Computed values

Y2HfZrSb2 (Immm); DFT-HSE06; volume per atom: 25.1 Å3/atom